Calculated properties

In4AlGa3Sb8 [I-4m2] by PET-MAD-S 1.6+D3(BJ) (machine-learned potential) -> shear modulus (Hill average) 23.46 GPa, Young's modulus (Hill average) 60.26 GPa, highest zone-centre vibration of the computed cell 304.6 cm⁻¹, energy of mixing from InAlSb2 and InGaSb2 in the P-4m2 structure 0.768 meV/atom, Poisson's ratio (Hill average) 0.284, Vickers hardness (empirical estimate) 3.543 GPa
Ag₂Mg₃Te₄ [P-43m, No. 215], Bi substitutional on Te, 1 out of 16 by DFT (PBEsol) -> substitution energy 2.1 eV
BiC₂V [P6₃mc, No. 186], nanosheet, 1L by optB86b-vdW -> calculated smallest direct gap 1.372 eV
Pt₂S₂Se₄Ti [Cm, No. 8], nanosheet, 2-layer slab by r2SCAN+D3(BJ) -> mean distance to the nearest neighbour 2.437 Å, height between the outermost atoms 8.970 Å, mean spacing of the layers 5.824 Å
PbSnSSe [R3m], (11-20) surface, 8.5 Å film by PET-MAD-S 1.6 (machine-learned potential) -> surface energy 0.2 J/m2
AsGaIn₂P₂ (100) [Imm2, No. 44], 8.2 Å thick film by r2SCAN+D3(BJ) (remark: doubtful: it includes the strain energy of another functional's geometry) -> surface energy 0.8 J/m2
BaLi₄N₂ (110) [I4₁/amd, No. 141], 5.4 Å thick film by DFT (PBE) (remark: doubtful: it includes the strain energy of another functional's geometry) -> surface energy 0.9 J/m2
wurtzite-derived β-copper gallium oxide (100), 10.7 Å thick film by r2SCAN meta-GGA -> ionization potential 5.1 eV